Computed values

zinc-blende InP, W at the In position (W_In), ground-state configuration in each charge state
functional: r2SCAN
V_rel (q = +1, EF = VBM): -7.4 Å3
relaxation volume in charge state +1 with the Fermi level at the conduction band minimum: 6.3 Å3
dE_f/dε_∥ ((001) biaxial strain, tension positive, charge state +1, EF = E_VBM): 29 meV/%
strain sensitivity of the charged-state formation energy at the VBM, q = +1, uniaxial tensile stress along [110], signed per unit tensile strain: 14 meV/%

low quartz (SiO2), B–Sn complex (B_Si–Sn_Si), ground-state configuration in each charge state
functional: HSE06
remark: not checked against measurements
relaxation volume of the defect with charge 0: -2.3 Å3

beta-Ga2O3, Sn–Zn complex (Sn_Ga–Zn_Ga), ground-state configuration in each charge state
functional: HSE06
remark: not checked against measurements
relaxation volume of the defect with charge 0: 9.8 Å3
rate of change of formation energy with (001) in-plane biaxial tensile strain at charge 0: -160 meV/%
strain coefficient of the formation energy for uniaxial stress along [100], tension positive, charge state q = 0: -34 meV/%

4H-SiC (P63mc), N on C's site next to Ti on Si's site, in its lowest form at each charge
functional: HSE06
remark: not checked against measurements
relaxation volume of the defect with charge 0: 4.1 Å3
rate of change of formation energy with (001) in-plane biaxial tensile strain at charge 0: -178 meV/%
lowest slope of formation energy vs. tensile strain among defect orientations, uniaxial stress along [100], charge 0: -78 meV/%
rate of change of the formation energy with uniaxial-stress tensile strain along [100], q = 0, highest value over orientations: -56 meV/%